DFT-LDA gives AlInNb₂O₈ (No. 3) (remark: doubtful: it includes the strain energy of another functional's geometry) an E_f of -2.87 eV per atom.
r2SCAN meta-GGA predicts that CoNiGe₂ (No. 26) has an E_f of -0.19 eV per atom.